Calculations on Hf2Zr2CN3 [P-3m1] with optB86b-vdW yield a V/N of 12.0 Å³ per atom.